Calculated properties

## Sc3YAl8 [#156]
DFT-r2SCAN results
N(E) within ~0.4 eV of EF: 0.547 states/eV per atom

## Cu3Zn [P-6m2]
rSCAN results
mean atomic volume: 12 Å3/atom